Ag2AsSe3 (P-1); r²SCAN; B_0: 23 GPa
orthorhombic Se3TaTl (Pnma); HSE06+D3; computed smallest direct gap: 0.42 eV; mass density: 8.50 g/cm³; energy relative to competing phases: 9 meV per atom
trigonal Mg3O14P2Pb3Te (P321); r²SCANh; ion-clamped dielectric constant: 3.31; lowest optical phonon frequency at Γ: 31 1/cm; highest Γ-point phonon frequency including LO–TO splitting: 1123 1/cm
PdSeS (P212121); r²SCAN+rVV10; cell volume per atom: 20.6 Å3/atom